DFT results

## α-cristobalite SiO2(101) with a surface NH2 density of 4.9 nm⁻², reaction N-H* + MgCp2 → N-Mg(C5H5)* + CpH (first ligand exchange), simulation cell of area 1.63 nm²
r2SCAN+rVV10 results
remark: a ligand has slipped in that state; the surface is metastable, as it has a lower form
zero-point correction to the adsorption energy before reaction: 0.05 eV